Calculated properties

amorphous silicon zirconium aluminum calcium oxynitride (Si0.67Zr0.17Al0.09Ca0.07O1.191N0.463) by r2SCAN+rVV10 (remark: a learned potential made the glass) -> Cahill–Pohl κ_min at 300 K 1.2 W/m·K, high-temperature k_min from the Cahill model 1.5 W/m·K, longitudinal wave velocity 6.77 km/s, transverse sound speed c_T 3.83 km/s
amorphous Zn0.74Ga0.26O1.13 by r2SCAN+rVV10 (remark: a learned potential made the glass) -> high-frequency dielectric constant 4.00, total static dielectric constant 12.8